Calculated properties

SCAN0 predicts that C10H18Br2N4S2Sn [P-1] (pressure: 6 GPa) has a theoretical electronic band gap of 5.3 eV.
PBEsol gives Ir5CoAl4 [P4/mmm] (biaxial ε∥ = +1%, (001) plane) a DOS within ~0.2 eV of EF of 0.548 states/eV per atom, a spin polarization P close to the Fermi level of -57.50 %, a largest single-site spin moment (m_max) of 1.946 μB, a magnetocrystalline anisotropy energy (MAE, easy axis positive) of 0.331 meV per atom, a magnetocrystalline anisotropy energy per unit volume (positive values favor an easy axis) of 3.973 MJ/m³ and an orbital moment of the most magnetic element of 0.024 μB.